Computed values

## beta-Si₃N₄, Pd_Si, charge -1, spin 3/2, about Cs symmetry, nucleus: N with 3 Si at 1.72 to 1.73 Å, 4.49 Å from the atom with the most spin
HSE06 results
remark: the ground state is unsure
nitrogen-14 hyperfine interaction tensor eigenvalue closest to zero: 1.17 MHz
intermediate-magnitude principal value of the ¹⁴N hyperfine tensor: 1.19 MHz
principal ¹⁴N hyperfine coupling constant of largest magnitude: 2.54 MHz
core contribution to A_iso(¹⁴N): -0.39 MHz

## AlN, Mg_Al-Ca_Al pair, charge +1, spin 3/2, about Cs symmetry, nucleus: N with 2 Al at 1.86 to 1.87 Å, 1 Mg at 2.11 Å and 1 Ca at 2.20 Å, with the most spin
HSE06 results
remark: a state with opposed spins is lower; the ground state is unsure
nitrogen-14 hyperfine interaction tensor eigenvalue closest to zero: -5.33 MHz
intermediate-magnitude principal value of the ¹⁴N hyperfine tensor: -5.71 MHz
principal ¹⁴N hyperfine coupling constant of largest magnitude: 29.8 MHz
core contribution to A_iso(¹⁴N): -11.8 MHz

## GaN, Sr_Ga, charge +1, spin 1, about Cs symmetry, nucleus: N with 3 Ga at 1.96 to 1.99 Å and 1 Sr at 2.34 Å, with the most spin, mean of 2 alike
HSE06 results
nitrogen-14 hyperfine interaction tensor eigenvalue closest to zero: -3.37 MHz
intermediate-magnitude principal value of the ¹⁴N hyperfine tensor: -3.55 MHz
principal ¹⁴N hyperfine coupling constant of largest magnitude: 52.0 MHz
core contribution to A_iso(¹⁴N): -18.9 MHz

## BN (F-43m, no. 216), Hᵢ-Mg_B pair, charge -1, spin 1/2, about C3v symmetry, nucleus: N with 4 B at 1.56 to 1.57 Å, 3.09 Å from the atom with the most spin
HSE06 results
remark: this charge is never the stable one
nitrogen-14 hyperfine interaction tensor eigenvalue closest to zero: 5.29 MHz
intermediate-magnitude principal value of the ¹⁴N hyperfine tensor: 5.29 MHz
principal ¹⁴N hyperfine coupling constant of largest magnitude: 5.82 MHz
core contribution to A_iso(¹⁴N): 0.11 MHz

## sinoite (Si₂N₂O), F_O-B_Si pair, charge -1, spin 1/2, about C1 symmetry, nucleus: N with 3 Si at 1.69 to 1.79 Å, 1.79 Å from the atom with the most spin
HSE06 results
remark: this charge is never the stable one
nitrogen-14 hyperfine interaction tensor eigenvalue closest to zero: 8.86 MHz
intermediate-magnitude principal value of the ¹⁴N hyperfine tensor: 8.96 MHz
principal ¹⁴N hyperfine coupling constant of largest magnitude: 12.7 MHz
core contribution to A_iso(¹⁴N): -0.91 MHz